Calculated properties

Q: What does r2SCAN give for V4C (I4_1/amd)?
A: The formation energy is -0.25 eV/atom.

Task: estimate the r2SCAN result for KAg2(CO3)2 (P-1).
Answer: formation energy -1.14 eV/atom

Q: What does r2SCAN give for La3NiRh8 (R-3m)?
A: The formation energy is -0.52 eV/atom.

Q: What does r2SCAN give for MgZrRhPt (F-43m)?
A: The formation energy is -0.92 eV/atom.

Task: estimate the r2SCAN+rVV10 result for ZnInGaTe2S2 (P1).
Answer: formation energy -0.62 eV/atom

Task: estimate the r2SCAN result for Ca2Pt4Zn3Al (P-4m2).
Answer: formation energy -0.85 eV/atom

Q: What does r2SCAN+rVV10 give for Rb2Cu2HgCl6 (C2/m)?
A: The formation energy is -1.29 eV/atom.

Q: What does r2SCAN give for Ta4SiB (P4/mcc)?
A: The formation energy is -0.64 eV/atom.

Task: estimate the r2SCAN result for Ba4AlGe3 (Pmm2).
Answer: formation energy -0.61 eV/atom

Task: estimate the r2SCAN result for Hf4Ni2SbAs (Pm).
Answer: formation energy -0.69 eV/atom

Task: estimate the r2SCAN+U result for BiCo(PO4)2 (P-3m1).
Answer: formation energy -1.97 eV/atom

Q: What does r2SCAN give for Ta5W4 (I4/mmm)?
A: The formation energy is -0.09 eV/atom.

Q: What does r2SCAN give for Ti2Fe (I4/mmm)?
A: The formation energy is -0.09 eV/atom.

Task: estimate the r2SCAN result for La6NiRhIr2 (R3).
Answer: formation energy -0.58 eV/atom

Q: What does r2SCAN give for Y5ScS6 (C2/m)?
A: The formation energy is -2.23 eV/atom.

Q: What does r2SCAN give for La3Ir2In3 (C2/m)?
A: The formation energy is -0.74 eV/atom.

Task: estimate the r2SCAN result for Nb5RhIr4 (P4/mmm).
Answer: formation energy -0.56 eV/atom

Q: What does r2SCAN+rVV10 give for CsNbBr3Cl3 (R3m)?
A: The formation energy is -1.56 eV/atom.

Task: estimate the r2SCAN+rVV10 result for C16H13NO3S2 (P2_1).
Answer: formation energy -0.13 eV/atom

Task: estimate the r2SCAN+rVV10 result for Ba5S4Br (Immm).
Answer: formation energy -2.35 eV/atom

Task: estimate the r2SCAN result for Cu3Pd3S8 (R-3m).
Answer: formation energy -0.29 eV/atom

Task: estimate the r2SCAN+rVV10 result for NbTe4I (P2_1/c).
Answer: formation energy -0.38 eV/atom

Task: estimate the r2SCAN+rVV10 result for AuPS2 (Cm).
Answer: formation energy -0.15 eV/atom

Q: What does r2SCAN give for Ti4Rh3 (R-3)?
A: The formation energy is -0.71 eV/atom.